When a free-standing (0001) nanofilm (thickness 3.03 nm) of hexagonal tantalum mononitride (space group P-6m2) (21 atomic planes, both outermost planes Ta, [11-20] transport at 300 K) is calculated with PBEsol on rescaled r2SCAN geometries (remark: not checked against measurements; functionals differ widely on its moments), the ballistic conductance per width (Fermi level shifted by -0.2 eV) is 11.8 G₀/nm, the ballistic conductance per width (Fermi level shifted by -0.1 eV) is 11.1 G₀/nm, the ballistic conductance per width (Fermi level shifted by +0.1 eV) is 8.13 G₀/nm and the ballistic conductance per width (Fermi level shifted by +0.2 eV) is 7.08 G₀/nm.

When a free-standing (0001) nanofilm (thickness 1.39 nm) of hexagonal titanium (space group P6_3/mmc) (conduction along [1-100] at 300 K, 6 atomic planes thick) is calculated with RPBE on rescaled r2SCAN geometries (remark: not checked against measurements; functionals differ widely on its moments), the ballistic conductance per width (Fermi level shifted by -0.2 eV) is 10.6 G₀/nm, the ballistic conductance per width (Fermi level shifted by -0.1 eV) is 9.93 G₀/nm, the ballistic conductance per width (Fermi level shifted by +0.1 eV) is 13.7 G₀/nm and the ballistic conductance per width (Fermi level shifted by +0.2 eV) is 17.7 G₀/nm.

We ran PBEsol + non-self-consistent spin-orbit coupling on rescaled r2SCAN geometries on a free-standing (111) nanofilm (thickness 0.71 nm) of cubic gold (space group Fm-3m) (3 layers of atoms, upper face decorated with ordered nitrogen adatoms (6.8 nm⁻²), J ∥ [10-1], T = 300 K) (remark: not checked against measurements) and found that its ballistic conductance per width (Fermi level shifted by -0.2 eV) is 4.70 G₀/nm, its ballistic conductance per width (Fermi level shifted by -0.1 eV) is 4.96 G₀/nm, its ballistic conductance per width (Fermi level shifted by +0.1 eV) is 4.50 G₀/nm and its ballistic conductance per width (Fermi level shifted by +0.2 eV) is 4.05 G₀/nm.

We ran r²SCAN on a free-standing 0.59 nm thick (001) film of TaAs (space group I41md) (4 atomic layers, unlike faces with the top one Ta-terminated, with 8.4 O atoms/nm² adsorbed in an ordered layer on the top face, 300 K, current along the less conductive in-plane <100> axis) (remark: not checked against measurements) and found that its ballistic conductance per width is 2.66 G₀/nm, its ballistic conductance per cross-sectional area is 0.352 ×10¹⁵ S/m², its ratio to the bulk's ballistic conductance per area is 8.62 and its ratio to the bulk's conductivity (at the same constant relaxation time) is 7.21.

When a free-standing 2.99 nm thick (0001) film of Ru (space group P63/mmc) (14 atomic layers, with 7.9 H atoms/nm² adsorbed in an ordered layer on the top face, 300 K, current along [1-100]) is calculated with r²SCAN (remark: not checked against measurements), the ballistic conductance per width (Fermi level shifted by -0.2 eV) is 50.7 G₀/nm, the ballistic conductance per width (Fermi level shifted by -0.1 eV) is 52.7 G₀/nm, the ballistic conductance per width (Fermi level shifted by +0.1 eV) is 54.8 G₀/nm and the ballistic conductance per width (Fermi level shifted by +0.2 eV) is 54.9 G₀/nm.

We ran PBEsol on rescaled r2SCAN geometries on a free-standing (100) nanofilm (thickness 1.28 nm) of orthorhombic nickel monosilicide (space group Pnma) (20-atomic-layer slab, both surfaces Si-terminated, unrelaxed spacing of 0.87 Å to the subsurface Ni layer, ordered F adlayer (5.4 atoms/nm²) on the top surface, T = 300 K, transport along [001]) (remark: not checked against measurements) and found that its ballistic conductance per width is 5.30 G₀/nm, its ballistic conductance per cross-sectional area is 0.322 ×10¹⁵ S/m², its ratio to the bulk's ballistic conductance per area is 0.630, its ratio to the bulk's conductivity (at the same constant relaxation time) is 0.262 and its ratio to the clean film's ballistic conductance (along the same crystal direction) is 0.833.

When a free-standing (001) nanofilm (thickness 1.89 nm) of tetragonal diplatinum silicide (space group I4/mmm) (13 atomic planes, both outermost planes Si, [010] transport at 300 K) is calculated with PBEsol + non-self-consistent spin-orbit coupling on rescaled r2SCAN geometries (remark: not checked against measurements), the ballistic conductance per width is 10.2 G₀/nm, the ballistic conductance per cross-sectional area is 0.419 ×10¹⁵ S/m², the ratio to the bulk's ballistic conductance per area is 0.873 and the ratio to the bulk's conductivity (at the same constant relaxation time) is 0.495.

When a free-standing (110) nanofilm (thickness 1.12 nm) of cubic tungsten (space group Im-3m) (5 layers of atoms, upper face decorated with ordered oxygen adatoms (7 nm⁻²), J ∥ [001], T = 300 K) is calculated with PBEsol on rescaled r2SCAN geometries (remark: not checked against measurements), the ballistic conductance per width is 12.0 G₀/nm, the ballistic conductance per cross-sectional area is 0.831 ×10¹⁵ S/m², the ratio to the bulk's ballistic conductance per area is 0.840, the ratio to the bulk's conductivity (at the same constant relaxation time) is 0.590 and the ratio to the clean film's ballistic conductance (along the same crystal direction) is 0.648.